Calculated properties

crystal	system	theory	remark	non-dissociative adsorption energy (negative if bound) [eV]
a-SiO2 with a surface OH coverage of 4.1 per nm²	tetrakis(dimethylamido)hafnium adsorbed on a full inhibitor layer of butyl(dimethylamino)dimethylsilane (bound by SiMe2(nBu)(NMe2) + H* → SiC6H15* + C2H7N; 2.1 per nm²), less one molecule per cell,, 1.45 nm² cell	r2SCAN+rVV10	not checked against measurements; one patch of a glass that a learned potential made; the slab has a lower form	-1.12
a-Al2O3 with a surface OH coverage of 7.2 per nm²	isopropoxodimethylaluminium adsorbed on a full inhibitor layer of acetylacetone (enol) (bound by Hacac + OH* → C5H7O2* + H2O; 3.6 per nm²), 1.11 nm² cell	HSE06-D3(BJ)//r2SCAN+rVV10	not checked against measurements; one patch of a glass that a learned potential made; the slab has a lower form	-1.57
clean TiN(100)	bis(ethylcyclopentadienyl)ruthenium adsorbed on a full inhibitor layer of acetylacetone (enol) (bound by Hacac → C5H7O2* + ½ H2; 3.4 per nm²), 1.78 nm² cell	r2SCAN+rVV10	not checked against measurements; its electronic state is in doubt	-0.61
amorphous HfO2 with 6.7 OH per nm²	H2O adsorbed on a full inhibitor layer of hexanethiol (bound by HexSH + OH* → C6H13S* + H2O; 4.2 per nm²), 1.19 nm² cell	rev-vdW-DF2//r2SCAN+rVV10	r2SCAN+rVV10 missed its lab check on layers' densities and losses; one patch of a glass that a learned potential made	-0.58
bare Ru(0001)	(cyclopentadienyl)tris(dimethylamido)hafnium adsorbed on a full inhibitor layer of butanoic acid (bound by nPrCOOH → C4H7O2* + ½ H2; 6.3 per nm²), 1.57 nm² cell	r2SCAN+rVV10	not checked against measurements	-0.62
pristine Mo(110)	butyl(dimethylamino)dimethylsilane adsorbed, 1.12 nm² cell	r2SCAN+rVV10	crowded by its periodic images	-1.66
pristine W(110)	bis(tert-butylimido)bis(dimethylamido)molybdenum adsorbed on a full inhibitor layer of butanal (bound by butanal → C4H7O* + ½ H2; 4.0 per nm²), less one molecule per cell,, 1.48 nm² cell	optB88-vdW//r2SCAN+rVV10	not checked against measurements	-1.27
amorphous Si3N4 surface with 4.3 NH2 nm⁻² and 4.3 NH nm⁻²	tetrakis(dimethylamido)hafnium adsorbed, 1.16 nm² cell	HSE06-D3(BJ)//r2SCAN+rVV10	not checked against measurements; one patch of a glass that a learned potential made; the adsorbed molecule has a nearly broken bond; the slab has a lower form	-1.34
pristine Cu(111)	HfCl4 adsorbed on a full inhibitor layer of methanethiol (bound by MeSH → CH3S* + ½ H2; 6.1 per nm²), less one molecule per cell,, 1.48 nm² cell	rev-vdW-DF2//r2SCAN+rVV10	not checked against measurements; the inhibitors move aside, over an unknown barrier	-1.53
hydroxylated monoclinic ZrO2(-111), with 4.5 bridging OH per nm²	HfCl4 adsorbed on a full inhibitor layer of trimethoxy(propyl)silane (bound by Si(nPr)(OMe)3 + H* → SiC5H13O2* + CH4O; 2.3 per nm²), less one molecule per cell,, 1.33 nm² cell	HSE06-D3(BJ)//r2SCAN+rVV10	not checked against measurements	-3.56
a-TiO2 with a surface OH coverage of 4.1 per nm²	dimethylbis(methylcyclopentadienyl)hafnium adsorbed, 1.46 nm² cell	HSE06-D3(BJ)//r2SCAN+rVV10	not checked against measurements; one patch of a glass that a learned potential made	-1.52